| Formula | Space group | Theory | Result |
|---|---|---|---|
| PdGaSi | F-43m | DFT (r2SCAN) | mean Bader charge (Pd) -0.99 e; mean Bader charge (Ga) 0.62 e; mean Bader charge (Si) 0.37 e |
| orthorhombic Mn1 P1 S1 | Pmn21 | DFT (r2SCAN) | electrons per atom (filled shells, Mn 3d) 5.4; band centre from the Fermi level (filled shells, Mn 3d) -3.73 eV; electrons per atom (filled shells, P 3p) 3.6; band centre from the Fermi level (filled shells, P 3p) -4.05 eV; electrons per atom (filled shells, S 3p) 4.6; band centre from the Fermi level (filled shells, S 3p) -4.78 eV |
| Rh2Pd5Pt5 | C2/m | DFT (r2SCAN) | magnetisation 0.42 T; spin polarisation at Fermi level -20 % |
| rhombohedral Ag1 Cd2 O6 Pu1 | R3 | DFT (r2SCAN) | energy of formation -1.56 eV per atom |
| rhombohedral Co3 Ni1 Te8 | R-3m | r2SCAN+rVV10 | resistivity times mean free path along worst axis 63.7 ×10⁻¹⁶ Ω m² |
| CeIn2PuSe4 | P2/m | r2SCAN+rVV10 | net moment 0.00 μB per atom |
| monoclinic As2 K3 Te4 | C2/c | r2SCAN+rVV10 | resistivity times mean free path along worst axis 358 ×10⁻¹⁶ Ω m² |
| Rb3VO2S2 | Fmm2 | hybrid DFT (HSE06) | calculated band gap 3.26 eV |